First-principles data

Within LDA on r2SCAN+rVV10 geometries, an isolated slab with 6 metal-atom layers built from bulk P21/c ZrO2 in the (-111) orientation (bare, doped with 1 N for O and 1 F for O per 44 Å² cell, dopants in the second cation layer) (remark: the same calculation in r2SCAN+rVV10 missed its lab check) is found to have an E_seg relative to the film center (negative favors segregation) of -0.114 eV per N.
Within r2SCAN on r2SCAN+rVV10 geometries, an isolated slab with 6 metal-atom layers built from bulk P21/c Hf0.5Zr0.5O2 in the (001) orientation (Hf and Zr in alternate planes, 2×1 cell, bare, doped with 1 N for O and 1 F for O per 53 Å² cell, dopants in the second cation layer at the face with the lower vacuum level before doping) (remark: the same calculation in r2SCAN+rVV10 missed its lab check) is found to have an E_seg relative to the film center (negative favors segregation) of -0.011 eV per N.